* Al+Ta co-substituted HfO2 with the tetragonal P42/nmc structure (cation-site fractions: 12.5% Al, 12.5% Ta), stress-free, one quasi-random Hf24Al4Ta4O64 cell: r²SCAN+rVV10 (remark: the tetragonal cell is distorted, and is tetragonal only on average) effective coordination number of O 2.9, mean bond length of O 2.059 Å